Within PET-MAD-S 1.6 (machine-learned potential), TiRu2 (I41/amd) is found to have a formation energy per atom of -0.3 eV per atom.
The (10-10) surface of CrTaC2 (R-3m) (3.6 Å film) was studied in PW91, where its DOS within ~0.2 eV of E_F equals 0.527 states/eV per atom, its spin polarization around the Fermi energy equals 26.21 % and its maximum site-projected spin moment equals 1.606 μB.
LiMgZnMn3O8 (R3m) was studied in WC, where its total magnetic moment per atom equals 0.6 Bohr magnetons per atom.
Within optB86b-vdW, Ge2SiSn3 (Imm2, no. 44) (remark: doubtful: it includes the strain energy of another functional's geometry) is found to have a SnGe–SnSi mixing energy (I-4m2 endmembers as reference) of 8.216 meV/atom.
Within GGA-PBE, the (110) GeNiPdSi surface (Pmm2, no. 25) (9.3 Å thick) (remark: doubtful: it includes the strain energy of another functional's geometry) is found to have a surface formation energy of 0.6 J/m².
Within HSE06@PBE, an isolated sheet of ITl (Cmcm, no. 63) (2 monolayers) is found to have a VBM depth below vacuum of 5.5 eV. When ITl (Cmcm) is measured, the ionisation energy is 5.6 eV (photoelectric emission).
A neutral Pb vacancy (site 2 of 5) in Pb5SnS4Se2 (P1) (36-atom cell, from the pure elements) was studied in MACE-MPA-0 (machine-learned potential), where its ΔE_f equals 1.2 eV.
Within GGA-PBEsol, a P_Ge center in C3GeSi4 (P-43m, no. 215) (1 out of 4) is found to have a DOS within ~0.4 eV of E_F of 0.050 states/eV per atom.
chalcopyrite-type P2SnZn was studied in GGA-PBEsol, where its calculated VBM–CBM gap equals 0.8 eV. As measured, it has a band gap of 1.45 eV (chalcopyrite, 300 K, direct, undoped).
Within DFT-LDA, the (11-20) BiSb surface (R3m, no. 160) (8.8 Å thick) is found to have a surface formation energy of 0.4 J/m².
Within GGA-PBE, the (100) surface of matlockite-type SrFBr (P4/nmm) (6.3 Å film) is found to have a VBM depth below vacuum of 5.7 eV.
Within MACE-MPA-0 (machine-learned potential), the (110) ordered In0.5Ga0.5N surface (I-42d, no. 122) (6.8 Å thick) is found to have a surface formation energy of 1.4 J/m².